Computed values

## MoSSe (Pnma), neutral antisite Se on the S sublattice (Se_S), 24-atom host supercell, chemical potentials taken from the elemental phases
PET-OMAD-S+D3(BJ) (machine-learned potential) results
formation enthalpy: 0.60 eV

## HfZrS2Te2 (P3m1), neutral Hf vacancy, 24-atom cell, from the pure elements
optB88-vdW results
remark: doubtful: it includes the strain energy of another functional's geometry
formation enthalpy: 4.70 eV

## Y6AlGaC2 (Fm-3m), neutral missing Y atom (v_Y), 30-atom host supercell, chemical potentials taken from the elemental phases
r²SCAN results
formation enthalpy: 4.04 eV

## Ga4Se3S (P3m1), neutral Ga interstitial, 32-atom cell, from the pure elements
PBE+D3(BJ) results
remark: doubtful
formation enthalpy: 1.46 eV

## alpha-cristobalite silicon dioxide, neutral F interstitial (F_i), O-rich case, periodic cell with 24 atoms
LDA results
formation enthalpy: 0.25 eV

## In2GaAl2P5 (I-4m2), neutral P self-interstitial (P_i), 30-atom host supercell, chemical potentials taken from the elemental phases
PBEsol results
formation enthalpy: 2.84 eV

## Al6P4AsSb (Cm), neutral missing P atom (v_P) (site 4 of 4), 36-atom host supercell, chemical potentials taken from the elemental phases
PBEsol results
formation enthalpy: 4.08 eV

## Ta4C3 (R3m), neutral missing C atom (v_C) (site 1 of 3), C-rich case, periodic cell with 28 atoms
PBE results
formation enthalpy: 1.95 eV

## Hf3Zr2N5 (R-3m), neutral missing N atom (v_N) (site 2 of 3), 30-atom host supercell, chemical potentials taken from the elemental phases
PET-OMat-S (machine-learned potential) results
formation enthalpy: 3.40 eV

## GeSi3O8 (Pmmm), neutral Si vacancy (site 2 of 3), 36-atom cell, from the pure elements
PBE results
remark: doubtful: it includes the strain energy of another functional's geometry
formation enthalpy: 13.91 eV

## YSc2InN4 (R3m), neutral missing Y atom (v_Y), 32-atom host supercell, chemical potentials taken from the elemental phases
BLYP results
remark: doubtful: it includes the strain energy of another functional's geometry
formation enthalpy: 7.23 eV

## MgHgS2 (R3m), neutral missing Mg atom (v_Mg), 28-atom host supercell, chemical potentials taken from the elemental phases
MACE-MPA-0 (machine-learned potential) results
formation enthalpy: 4.64 eV

## NbW3Se8 (Pmm2), neutral missing Se atom (v_Se) (site 2 of 4), 24-atom host supercell, chemical potentials taken from the elemental phases
LAK results
remark: doubtful: it includes the strain energy of another functional's geometry
formation enthalpy: 2.14 eV

## SnGe2 (P3m1), neutral F interstitial (F_i), Ge-rich case, periodic cell with 24 atoms
PBE results
remark: doubtful: it includes the strain energy of another functional's geometry
formation enthalpy: -2.07 eV

## Hf2ZrS4Se2 (C2/m), neutral missing Se atom (v_Se), 27-atom host supercell, chemical potentials taken from the elemental phases
PBE+D3(BJ) results
formation enthalpy: 3.25 eV

## Sn3Ge3N8 (R-3m), neutral Li interstitial, 28-atom cell, from the pure elements
PBE results
remark: doubtful: it includes the strain energy of another functional's geometry
formation enthalpy: 1.21 eV

## HfTi3Si8 (C222), neutral antisite Hf on the Ti sublattice (Hf_Ti) (site 1 of 2), 24-atom host supercell, chemical potentials taken from the elemental phases
LDA results
formation enthalpy: 0.40 eV

## Hf2SSe2Te (P3m1), neutral antisite S on the Hf sublattice (S_Hf) (next to 3 Se and 3 Te), 24-atom host supercell, chemical potentials taken from the elemental phases
r2SCAN+D3(BJ) results
formation enthalpy: 4.55 eV

## Ba2SrTi3O9 (Pm), neutral Ti-on-Ba antisite (site 2 of 2), 30-atom cell, from the pure elements
PBEsol results
remark: doubtful
formation enthalpy: 2.99 eV

## In3AlSb4 (P3m1), neutral Al interstitial, 32-atom cell, from the pure elements
PET-MAD-S 1.6 (machine-learned potential) results
formation enthalpy: 1.11 eV

## fcc platinum, neutral N interstitial (N_i), 27-atom host supercell, chemical potentials taken from the elemental phases
PBEsol results
formation enthalpy: 2.38 eV

## MnSe (manganese(II) selenide) (C2/m), neutral antisite Se on the Mn sublattice (Se_Mn), in-plane strain: +2% biaxial, plane: (11-20), cell size: 36 atoms, μ_Se at the Se-rich limit
PBEsol results
formation enthalpy: 1.32 eV

## Ga3AlAs4 (I222), neutral Al vacancy, under +0.5% of biaxial strain in the (100) plane, 32-atom cell, from the pure elements
optB88-vdW results
remark: doubtful: it includes the strain energy of another functional's geometry
formation enthalpy: 3.25 eV

## rutile titania, neutral H interstitial (H_i), O-rich case, periodic cell with 24 atoms
BLYP results
remark: doubtful: it includes the strain energy of another functional's geometry
formation enthalpy: 0.65 eV

## CdHfO3 (cadmium hafnate) (Cm), neutral H interstitial (H_i), 30-atom host supercell, chemical potentials taken from the elemental phases
r2SCAN+D3(BJ) results
remark: doubtful: it includes the strain energy of another functional's geometry
formation enthalpy: 1.48 eV

## In3P2As (P3m1), neutral antisite In on the P sublattice (In_P) (site 2 of 2), 24-atom host supercell, chemical potentials taken from the elemental phases
RPBE results
remark: doubtful: it includes the strain energy of another functional's geometry
formation enthalpy: 2.78 eV

## CoNi2Si6 (P-3m1), neutral antisite Si on the Co sublattice (Si_Co), 36-atom host supercell, chemical potentials taken from the elemental phases
PET-OMat-S (machine-learned potential) results
formation enthalpy: 3.85 eV

## β′-MoO3 (P21/c), neutral O interstitial, 32-atom cell, Mo-rich
LDA results
remark: doubtful: it includes the strain energy of another functional's geometry
formation enthalpy: 3.88 eV

## AlB3N2P2 (Cm), neutral P vacancy (3-fold site), 32-atom cell, from the pure elements
r²SCAN results
remark: doubtful: it includes the strain energy of another functional's geometry
formation enthalpy: 1.99 eV

## BeMg2S2Se (P3m1), neutral antisite Mg on the Be sublattice (Mg_Be), 24-atom host supercell, chemical potentials taken from the elemental phases
MS2 results
remark: doubtful: it includes the strain energy of another functional's geometry
formation enthalpy: -1.44 eV

## CdZnTe2 (R3m), neutral Te self-interstitial (Te_i), 28-atom host supercell, chemical potentials taken from the elemental phases
MACE-MPA-0+D3(BJ) (machine-learned potential) results
formation enthalpy: 1.68 eV

## NaSi2N3 (Cm), neutral Na vacancy, 36-atom cell, from the pure elements
r2SCAN+D4 results
remark: doubtful: it includes the strain energy of another functional's geometry
formation enthalpy: 3.38 eV